a-GaZnO (Ga:Zn = 5:1), Ga atom (neighbours O at 1.87, 1.87 and 1.95 Å; H at 1.56 Å; nearest metal Ga at 3.03 Å; 1.56 Å from the defect) at an O vacancy holding one H (charge +1; as H on metal; the missing O was bonded to 2 Ga and 1 Zn; nearest metals Ga at 1.8 Å, Ga at 2.2 Å, Zn at 2.4 Å, Ga at 2.9 Å and Ga at 3.1 Å) by HSE06 on r2SCAN geometries (remark: such values missed their lab check; a learned potential made the glass) -> quadrupole coupling C_Q of ⁷¹Ga -23.3 MHz, field-gradient asymmetry η 0.63